Computed values

At the HSE06+rVV10 on r2SCAN+rVV10 geometries level, one Sr adatom on unsupported graphene with a double vacancy whose 4 dangling bonds are each capped by one H (remark: not checked against measurements) shows a barrier to pass through the sheet from where it lands of 3.64 eV and a barrier to pass through the sheet from its deepest site of 3.69 eV. At the r2SCAN+rVV10 level, Zn single atom on free-standing 1H-phase MoS2 monolayer with one Re dopant occupying one Mo site (remark: not checked against measurements) shows a barrier to pass through the sheet from where it lands of 4.06 eV. At the rev-vdW-DF2 on r2SCAN+rVV10 geometries level, single Mg atom on freestanding monolayer h-BN with a tetravacancy (one B and its three nearest neighbours missing) (remark: not checked against measurements; assumes that the spin changes freely) shows a barrier to pass through the sheet from where it lands of 1.01 eV. At the HSE06+rVV10 on r2SCAN+rVV10 geometries level, single Li atom on freestanding 1T-HfSe2 monolayer with two Se vacancies at nearest sites on opposite faces (remark: not checked against measurements; the empty opening is metastable) shows a barrier to pass through the sheet from where it lands of 1.35 eV. At the HSE06+rVV10 on r2SCAN+rVV10 geometries level, one Al atom on unsupported perfect graphene (remark: not checked against measurements) shows a barrier to pass through the sheet from where it lands of 9.14 eV. At the RPBE on rev-vdW-DF2 geometries level, one Mo atom on free-standing monolayer 1H-TaS2 with O in place of one S of the upper face (remark: not checked against measurements; from below, a trap on the path costs more to leave) shows a barrier to pass through the sheet from where it lands (from above) of 2.36 eV and a barrier to pass through the sheet from where it lands (from below) of 2.25 eV. According to RPBE on rev-vdW-DF2 geometries, 1H-NbS2 monolayer, free-standing, with one top-side S point vacancy and one Fe atom (remark: not checked against measurements; a trap on the path costs more to leave; assumes that the spin changes freely) has a barrier to pass through the sheet from where it lands (from above) of 1.66 eV and a barrier to pass through the sheet from where it lands (from below) of 2.02 eV. According to rev-vdW-DF2 on r2SCAN+rVV10 geometries, single Mg atom on freestanding 1T-TiS2 monolayer with two S vacancies at nearest sites on opposite faces (remark: not checked against measurements; the empty opening is metastable; assumes that the spin changes freely) has a barrier to pass through the sheet from where it lands of 1.09 eV. According to RPBE on r2SCAN+rVV10 geometries, lone Rh atom on a substrate-free pristine 1H-MoS2 single layer (remark: not checked against measurements) has a barrier to pass through the sheet from where it lands of 4.44 eV. At the HSE06+rVV10 on r2SCAN+rVV10 geometries level, Sb adatom on free-standing 1L 1H-MoS2 with a V_Mo + 3V_S defect complex of adjacent sites, cut from the upper face (remark: not checked against measurements; leaving the opening costs more) shows a barrier to pass through the sheet from where it lands (from above) of 1.19 eV and a barrier to pass through the sheet from where it lands (from below) of 1.07 eV. At the RPBE on r2SCAN+rVV10 geometries level, one Re atom on free-standing graphene with a divacancy (remark: not checked against measurements; leaving the opening costs more) shows a barrier to pass through the sheet from where it lands of 1.74 eV. At the r2SCAN+rVV10 level, one Ga atom on free-standing monolayer 1H-WSe2 with one Se vacancy in the upper face (remark: not checked against measurements; assumes that the spin changes freely) shows a barrier to pass through the sheet from where it lands (from above) of 4.05 eV and a barrier to pass through the sheet from where it lands (from below) of 3.24 eV. According to HSE06+rVV10 on r2SCAN+rVV10 geometries, lone lead adatom on suspended monolayer graphene with a subnanometre one-ring pore (six C atoms removed) whose 6 edge atoms are each capped by one hydrogen atom (remark: not checked against measurements) has a barrier to pass through the sheet from where it lands of 2.09 eV. According to RPBE on r2SCAN+rVV10 geometries, 1H-MoSe2 monolayer, free-standing, with one top-side Se point vacancy and one Ca atom (remark: not checked against measurements; assumes that the spin changes freely) has a barrier to pass through the sheet from where it lands (from above) of 5.58 eV and a barrier to pass through the sheet from where it lands (from below) of 4.00 eV. According to r2SCAN+rVV10, one Mg atom on free-standing graphene with a six-atom hole (one ring) (remark: not checked against measurements; the atom falls into the opening, which then holds it; leaving the opening costs more) has a barrier to pass through the sheet from where it lands of 0.00 eV. At the HSE06+rVV10 on r2SCAN+rVV10 geometries level, one Cr atom on free-standing graphene with a six-atom hole (one ring) whose 6 rim atoms each carry one H (remark: not checked against measurements; assumes that the spin changes freely) shows a barrier to pass through the sheet from where it lands of 1.76 eV. At the r2SCAN+rVV10 level, isolated Cr atom on substrate-free single-layer h-BN with a 21.8° misorientation tilt boundary of pentagons and heptagons having homonuclear N-N bonds (remark: not checked against measurements; a trap on the path costs more to leave; from below, a trap on the path costs more to leave) shows a barrier to pass through the sheet from where it lands (from above) of 1.10 eV and a barrier to pass through the sheet from where it lands (from below) of 1.08 eV. According to r2SCAN+rVV10, one Hf atom on free-standing monolayer 1H-MoSe2 with one Mo vacancy (remark: not checked against measurements; a trap on the path costs more to leave; leaving the opening costs more) has a barrier to pass through the sheet from where it lands of 0.06 eV. At the rev-vdW-DF2 on r2SCAN+rVV10 geometries level, one Cu atom on free-standing graphene with a divacancy whose 4 rim atoms are replaced by N and O in turn (remark: not checked against measurements; leaving the opening costs more) shows a barrier to pass through the sheet from where it lands of 0.04 eV. According to r2SCAN+rVV10, one Ir atom on free-standing monolayer 1T-HfS2 with one S vacancy in the upper face (remark: not checked against measurements) has a barrier to pass through the sheet from where it lands (from above) of 1.73 eV and a barrier to pass through the sheet from where it lands (from below) of 1.56 eV. According to r2SCAN+rVV10, one nickel atom on an unsupported 1T-phase SnS2 monolayer with one sulfur vacancy on the upper side (remark: not checked against measurements) has a barrier to pass through the sheet from where it lands (from above) of 1.25 eV, a barrier to pass through the sheet from where it lands (from below) of 2.03 eV and a barrier to pass through the sheet from its deepest site of 2.22 eV. At the RPBE on r2SCAN+rVV10 geometries level, Rh adatom on free-standing 1L 1H-MoSe2 with a V_Mo + 3V_Se defect complex of adjacent sites, cut from the upper face (remark: not checked against measurements; leaving the opening costs more) shows a barrier to pass through the sheet from where it lands (from above) of 1.00 eV and a barrier to pass through the sheet from where it lands (from below) of 1.00 eV. At the rev-vdW-DF2 on r2SCAN+rVV10 geometries level, an isolated Au atom on suspended defect-free single-layer h-BN, strained 4% biaxially in tension (remark: not checked against measurements) shows a barrier to pass through the sheet from where it lands of 7.12 eV. According to RPBE on r2SCAN+rVV10 geometries, one Mo atom on free-standing graphene with a single C vacancy, at 2% biaxial tension (remark: not checked against measurements; leaving the opening costs more) has a barrier to pass through the sheet from where it lands of 3.88 eV.